When the reaction MoO2Cl2 → MoOCl2* + O* at a full inhibitor layer of butylphosphonic acid (bound by BuPO3H2 → PC4H10O3* + ½ H2; 5.7 per nm²) on bare Ru(0001) (1.57 nm² cell, gas at 10 Pa) is calculated with transition-state theory on rev-vdW-DF2//r2SCAN+rVV10 (remark: not checked against measurements; a higher saddle may lie on the way; an inhibitor lifts off the surface, over an unknown barrier; from a constrained structure, not a true saddle; includes a rearrangement of the surface; other bonds change too; the adsorbed precursor is ionized, so this holds only at about one per cell; the inhibitors move aside, over an unknown barrier; the reference layer relaxed to a lower form; the top may be a constrained point on the way into the layer; with estimated vibrations), the log10 of the first-order rate constant for reaction of the adsorbed species, in s⁻¹, at 400 °C is -3.0.
When MoCl5 adsorbed on a full inhibitor layer of pyridine (bound by pyridine → C5H4N* + ½ H2; 4.2 per nm²) on clean (111) facet of Pt (1.67 nm² cell, gas at 10 Pa) is calculated with transition-state theory on optB88-vdW//r2SCAN+rVV10 (remark: not checked against measurements; each molecule is taken to wait as the bound ion; the adsorbed precursor is ionized, so this holds only at about one per cell; with estimated vibrations), the log10 θ_mol,eq (fractional, non-reactive) at 400 °C is 0.0.
We ran transition-state theory on rev-vdW-DF2//r2SCAN+rVV10 on Si(NCO)4 adsorbed on methylated amorphous SiO2 (a model of SiOCH), with 2.8 Si-CH3 and 1.4 OH per nm² (1.45 nm² cell, gas at 10 Pa) (remark: not checked against measurements; one patch of a glass that a learned potential made; the slab may have a lower form) and found that its log10 θ_mol,eq (fractional, non-reactive) at 250 °C is -9.5.
When bis(cyclopentadienyl)nickel adsorbed on amorphous Si3N4 film surface with NH2 and NH site densities of 4.3 and 4.3 nm⁻², respectively (1.16 nm² cell) is calculated with transition-state theory on rev-vdW-DF2//r2SCAN+rVV10 (remark: not checked against measurements; one patch of a glass that a learned potential made; the slab has a lower form), the activation energy for molecular desorption from the Arrhenius equation at 250 °C is 0.50 eV, the decadic logarithm of the molecular desorption rate constant in s⁻¹ at 150 °C is 10.4, the decadic logarithm of the molecular desorption rate constant in s⁻¹ at 250 °C is 11.5, the decadic logarithm of the molecular desorption rate constant in s⁻¹ at 350 °C is 12.3 and the decadic logarithm of the molecular desorption rate constant in s⁻¹ at 450 °C is 12.8.
We ran transition-state theory on r2SCAN+rVV10 on the reaction MoF6 → MoF5* + F* at a full inhibitor layer of butylphosphonic acid (bound by BuPO3H2 → PC4H10O3* + ½ H2; 5.4 per nm²) on bare W(110) (1.48 nm² cell, gas at 10 Pa) (remark: not checked against measurements; each molecule is taken to wait as the bound ion; from a constrained structure, not a true saddle; the adsorbed precursor is ionized, so this holds only at about one per cell; the inhibitors move aside, over an unknown barrier; the product can fall back, so it assumes a further step that takes 1 s; the top may be a constrained point on the way into the layer; with estimated vibrations) and found that its lg(r_net / s⁻¹) per site, competing pathways excluded, T = 250 °C is -9.5, its lg(r_net / s⁻¹) per site, competing pathways excluded, T = 400 °C is -7.7 and its lg(r_net / s⁻¹) per site, competing pathways excluded, T = 550 °C is -6.6.
We ran optB88-vdW//r2SCAN+rVV10 on the reaction HfCl4 → HfCl3* + Cl* at a full inhibitor layer of phenylphosphonic acid (bound by PhPO3H2 + OH* → PC6H5O3* + H* + H2O; 3.3 per nm²), less one molecule per cell, on amorphous HfO2 with 6.7 OH per nm² (1.19 nm² cell) (remark: not checked against measurements; in the adsorbed product the ligand only bridges to the surface; one patch of a glass that a learned potential made) and found that its energy change of reaction from isolated reactants to adsorbed products is -1.14 eV.
We ran r2SCAN+rVV10 on the reaction HfCl4 → HfCl3* + Cl* at a full inhibitor layer of butanoic acid (bound by nPrCOOH → C4H7O2* + ½ H2; 6.1 per nm²), less one molecule per cell, on clean (111) facet of Cu (1.48 nm² cell) (remark: the inhibitors move aside, over an unknown barrier) and found that its net Bader charge of the reacting Hf atom at the TS is 2.45 e and its net Bader charge of the reacting Cl atom at the TS is -0.58 e.
When the reaction N-H* + MoOCl4 → N-MoOCl3* + HCl on TiN(111), with a full layer of NH in the places of the next N (0.93 nm² cell) is calculated with RPBE//r2SCAN+rVV10 (remark: not checked against measurements; the path was followed in a higher electronic state), the energy change of reaction from isolated reactants to adsorbed products is 0.22 eV and the ΔE_des (gaseous product) is 0.04 eV.